DFT results

Si(001)-(2×1) surface terminated with hydrogen except at the reaction site, band of the bend of GeH bonded to Cl and two Si (the lower in wavenumber of 2 such; one mode per cell) at the reacting site before the step Cl* + H* → HCl(g) (with one atom from each of two neighbouring top atoms that aren't dimerised (GeH-Cl and GeH-H); each site atom also has an outer H), supercell cross-section 2.4 nm² by GGA-PBEsol (remark: not checked against measurements; rough, from few k-points) → integrated IR absorption intensity per cell, summed over both in-plane polarisations 1200 km/mol
α-cristobalite SiO2(101) with 4.9 single silanols per nm², band of the twist of CH2 bonded to two C (mixed with the rock of CH3 bonded to C; bend of CH bonded to two C and Ru; one mode per cell) at the reacting site after the step O-H* + Ru(EtCp)(dmpd) → O-Ru(EtCp)* + Hdmpd (dmpd = 2,4-dimethylpentadienyl), 1.6 nm² cell by GGA-PBEsol (remark: not checked against measurements; the product may have lower forms) → absolute IR intensity A per cell (E-field perpendicular to the surface) 1.1 km/mol